Computed values

[GGA-PBE] rock-salt scandium antimonide(001) surface in Fm-3m, 5.9 Å thick: surface energy = 0.51 J/m2
[GGA-PBEsol] Ni2Pd2GeSi3 in Pm: V/N = 13.6 A^3/atom
[PBE+D3(BJ)] indium gallium aluminum arsenide In2Ga2AlAs5 in R3m, neutral In on the As site (next to 1 Al and 3 In), 40-atom supercell, elemental reference states (remark: doubtful: it includes the strain energy of another functional's geometry): defect formation enthalpy ΔHf = 2.20 eV
[r²SCAN] lanthanum hexaboride(110) surface in Pm-3m, 5.8 Å thick: surface energy = 2.92 J/m2
[DFT-LDA] GaAlSb2 in P-4m2, In substituting for Ga, 1 in 8: unit-cell parameter a = 4.328 angstrom, c-axis length = 6.117 angstrom, mean dopant–neighbour distance over the 4 closest atoms = 2.771 angstrom, relative change in volume per atom = 1.222 %
[DFT-LDA] calcium hafnium silicide CaHfSi2 in Amm2, (010) surface plane, 4.0 Å thick: mean NN distance = 2.582 angstrom, film thickness measured between the outermost atomic centers = 2.845 angstrom, shortest nearest-neighbor distance = 2.388 angstrom
[GGA-PBEsol] Cd3Ag5Zn8 in Pm-3m: V/N = 15.9 A^3/atom
[DFT-LDA] titanium orthosilicate(010) surface in Cmmm, 15.6 Å thick: surface energy = 1.39 J/m2
[DFT-LDA] CuSe2 in Pnnm, (100) surface, 9.9 Å film: surface energy = 0.66 J/m2
[GGA-PBEsol] ordered Ge0.75Si0.25(100) surface in P-4m2, slab thickness 13.9 Å, H-passivated: slab thickness between the outermost non-H nuclei = 11.91 angstrom, closest contact distance among atoms other than hydrogen = 2.393 angstrom
[DFT-LDA] Hf3Zr3C2N2 in P1, Se substituting for N (next to 4 Hf and 2 Zr), 1 in 6 (remark: doubtful): substitution energy E_sub = 3.59 eV
[GGA-PBE] InAlZnO4 in Cm: hole effective mass (harmonic mean over directions) = 2.455 m0
[GGA-PBEsol] Fe-Co-Pd compound Fe2CoPd in P4/mmm, (110) surface plane, 3.8 Å thick: mean NN distance = 2.372 angstrom, film thickness measured between the outermost atomic centers = 1.909 angstrom, shortest nearest-neighbor distance = 2.297 angstrom
[GGA-PBE] cadmium metastannate(001) surface in C2/m, 7.2 Å thick: VBM depth below vacuum = 7.57 eV
[optB88-vdW] MoReS4 in C2/m, sheet, 2 layers: cleavage energy Ecl = 0.50 J/m2
[GGA-PBE] yttrium scandium indium nitride YSc2In2N5 in Imm2, (010) surface plane, 9.4 Å thick: VBM depth below vacuum = 3.91 eV
[PBE0@PBE] zinc-blende cadmium telluride(110) surface, 16.1 Å thick: computed band-gap energy = 2.57 eV; vs observed: bulk CdTe (zinc blende, F-43m): band gap = 1.5 eV
[PBE+D3(BJ)] hafnium zirconium tantalum sulfide HfZrTaS6 in Cm, ultrathin sheet, thickness 1 layer: ΔHf = -1.39 eV/atom
[GGA-PBEsol] Sc2TiSiO7 in Cm: arithmetic mean of the Voigt and Reuss shear moduli = 57.58 GPa, isotropic Young's modulus in the Voigt–Reuss–Hill (VRH) scheme = 152.7 GPa, largest normal-mode wavenumber at the simulation cell's Brillouin-zone center = 994.7 1/cm, mixing enthalpy with respect to C2/m Sc2Si2O7 and C2/m Sc2Ti2O7 = 7.624 meV/atom, ν_VRH = 0.326, isotropic aggregate VP = 8.067 km/s
[GGA-PBEsol] ordered Mg0.375Zn0.625O in Pm, Cu substitutional on Mg (site 2 of 3), sublattice concentration 1/6: unit-cell parameter a = 7.666 angstrom, unit-cell edge length b = 3.253 angstrom, c-axis length = 7.621 angstrom, mean dopant–neighbour distance over the 4 closest atoms = 1.986 angstrom, relative change in volume per atom = -0.096 %
[GGA-PBE] scandium indium oxide ScInO3 in C2/m: average distance from In to its 6 nearest neighbors = 2.228 angstrom
[GGA-PBEsol] rh-indium(III) oxide(0001) surface, 9.8 Å thick: VBM depth below vacuum = 6.49 eV; vs observed: In2O3 (Ia-3): ionisation energy = 8.15 eV
[rev-vdW-DF2] W2Mo2SSe7 in Cm, neutral Li at an interstitial site, 24-atom supercell, elemental reference states (remark: doubtful: it includes the strain energy of another functional's geometry): defect formation enthalpy ΔHf = -0.22 eV
[PBEsol+D3(BJ)] Ag3In2BiO6 in C2/m, (010) surface, 15.3 Å film: VBM depth below vacuum = 4.99 eV